DFT results

cubic antiperovskite Ba3NBi | PBE+D3(BJ) | V/N 34.6 A^3/atom
hexagonal zirconium nitride (ZrN) (P63/mmc, no. 194) | DFT-LDA (remark: doubtful) | mean carrier speed at the Fermi energy 4.612 10⁵ m/s